Calculated properties

HISS+SOC gives B2PtRh (No. 22) a volume of 13.1 Å³/atom.

HSE06 hybrid DFT predicts that InN6Sc2Y3 (No. 123) has a formation energy of -1.50 eV/atom.

DFT (PBEsol) predicts that NbSiC2 (R3m) has a bulk modulus of 201 GPa.

optB86b-vdW gives V2CAl (R-3m) a density of states within about 0.2 eV of the Fermi level of 0.849 states/eV per atom and a mean Fermi velocity of 2.425 10⁵ m/s.

DFT (PBEsol) predicts that AgCu5La4Pt2 (No. 42) has a theoretical band gap of 0.00 eV.

r2SCAN meta-GGA gives Sc2Se3 (No. 12) (remark: without LO-TO splitting) a highest zone-center phonon of 301 cm-1.

optB88-vdW gives C2Ga2V3W (No. 156) a density of states within about 0.2 eV of the Fermi level of 0.591 states/eV per atom.

TASK predicts that BaCrNiAs2 (I-4m2) (+3.6% biaxial strain in the (100) plane, other dimensions held) (remark: doubtful) has a magnetic moment of 0.40 μB/atom.